{"formula": "the product complex of the gas-phase ligand exchange Nb(CH3)3Cl2 + BH3 → NbH(CH3)2Cl2 + BH2CH3", "case": "singlet", "xc": "ωB97X-D3(BJ)", "r(Nb–C) of the scissile bond [angstrom]": 3.81, "Mayer bond index of the Nb-C bond that the reaction cleaves": 0.00, "r(B–H) of the scissile bond [angstrom]": 1.28, "Mayer bond index of the B-H bond that the reaction cleaves": 0.60, "Nb–H distance (bond formed in the reaction) [angstrom]": 1.96, "Mayer bond order (MBO) of the Nb–H bond created during the reaction": 0.33}